Computed values

[r²SCAN] RuAl2 (space group No. 139), ε_[001] = +1.5%, uniaxial: strain energy E_s = 2.086 meV atom⁻¹, uniaxial stress σ (positive in tension) = 3.204 GPa
[MACE-MPA-0 (machine-learned potential)] Al4P3As (space group No. 115), +2% (001) biaxial strain: strain energy E_s = 5.912 meV atom⁻¹, mean biaxial stress (tension positive) = 2.197 GPa
[r²SCAN] CuBC4N4 (space group No. 215), -2.4% (111) biaxial strain: strain energy E_s = 2.585 meV atom⁻¹, mean biaxial stress (tension positive) = -1.030 GPa
[AM05] SrCaO2 (space group No. 166), -1.5% (11-20) biaxial strain: strain energy E_s = 4.676 meV atom⁻¹, mean biaxial stress (tension positive) = -3.333 GPa
[MACE-MPA-0 (machine-learned potential)] alpha-cristobalite GeO2, -1.5% biaxial strain parallel to (100), zero out-of-plane strain: strain energy E_s = 1.115 meV atom⁻¹, mean biaxial stress (tension positive) = -0.773 GPa
[GGA-PBEsol] GaAlB2Sb4 (space group No. 25), +2% (001) biaxial strain: strain energy E_s = 6.334 meV atom⁻¹, mean biaxial stress (tension positive) = 2.236 GPa
[r²SCAN] MgZn3Se3Te (space group No. 38), -3% (001) biaxial strain: strain energy E_s = 10.26 meV atom⁻¹, mean biaxial stress (tension positive) = -2.249 GPa
[PET-OMAD-S (machine-learned potential)] half-Heusler ZrPtSn, ε_[001] = -3%, uniaxial: strain energy E_s = 8.772 meV atom⁻¹, uniaxial stress σ (positive in tension) = -4.550 GPa